DFT results

1. hexagonal N (P6₃/mmc, hexagonal), (0001)-plane biaxial strain: +2%: PBEsol+D3 electron effective mass 1.88 m0
2. tetragonal CaPbSeS (P4mm, tetragonal): DFT-LDA electron effective mass 0.12 m0
3. NaCaIrH6 (P4/nmm), +1.6% biaxial strain in the (001) plane: r²SCAN electron effective mass 0.54 m0
4. trigonal TiSnS₂Se₂ (P3̄m1, trigonal): r2SCAN+D3(BJ) electron effective mass 0.91 m0
5. hexagonal TiO₂ (P6₃/mmc, hexagonal): TASK electron effective mass 1.03 m0; vs experimental value: TiO2 (anatase, I41/amd): electron mass 1 m_e (smallest effective mass, slightly oxygen-deficient)
6. rhombohedral SnBi₂HfO₆ (R3, rhombohedral): mBJ electron effective mass 0.73 m0
7. orthorhombic Si₂N₂O (Cmc2₁, orthorhombic): HSE electron effective mass 0.46 m0
8. orthorhombic Li₂Si₃O₇ (Pbcm, orthorhombic), [100] axis strained uniaxially by -1.6%: r2SCAN+rVV10 electron effective mass 0.54 m0
9. orthorhombic MnGeO₂ (Cmc2₁, orthorhombic), (010)-plane biaxial strain: -1%: rev-vdW-DF2 electron effective mass 0.44 m0
10. CdI₂, 2D slab: r²SCAN electron effective mass 0.48 m0
11. monoclinic SiIBr₂ (C2/m, monoclinic): r2SCAN+D3(BJ) electron effective mass 1.09 m0
12. rhombohedral TlGaF₆ (R3̄, rhombohedral), (0001)-plane biaxial strain: +3%: r²SCAN electron effective mass 0.57 m0
13. C2H3P (Cmc21), on the lattice of C2H3As: vdW-DF-cx electron effective mass 1.43 m0
14. Fr2NiH4 (I4/mmm), on the lattice of Fr2PtH4: HSE electron effective mass 0.57 m0
15. tetragonal MnCdS₂ (P4̄m2, tetragonal): rev-vdW-DF2 (remark: not the ground state) electron effective mass 0.19 m0
16. monoclinic Ca₂AlNbO₆ (C2/m, monoclinic): TASK electron effective mass 1.26 m0
17. triclinic C₁₆H₁₁BrO (P1, triclinic): r2SCAN+rVV10 (remark: doubtful) electron effective mass 5.36 m0
18. cubic NaSrHgBi (F4̄3m, cubic), (001) biaxial strain, ε_∥ = -4.5%, ε_⊥ = 0: HSE03 electron effective mass 0.22 m0
19. tetragonal Mg₂SnTe₄ (I4̄2m, tetragonal): BLYP+D3(BJ) (remark: doubtful) electron effective mass 0.40 m0
20. monoclinic Cs₃Nb₂S₁₁ (C2/c, monoclinic): r²SCAN (remark: doubtful: the differences between the cells may be largely numerical noise or rounding) electron effective mass 3.97 m0
21. monoclinic Cd₂Zn₄S₂TeSe₃ (Cm, monoclinic), [001] axis strained uniaxially by -1%: GGA-PBEsol electron effective mass 0.09 m0
22. tetragonal LaNbO₄ (I4₁/amd, tetragonal): r²SCAN electron effective mass 1.11 m0
23. α-KrF₂, at a pressure of 1 GPa: r2SCAN+rVV10 electron effective mass 0.97 m0
24. monoclinic BaCa₄Te₃Se₂ (Cm, monoclinic), (010) biaxial strain, ε_∥ = +2.4%, ε_⊥ = 0: r²SCAN (remark: doubtful) electron effective mass 0.41 m0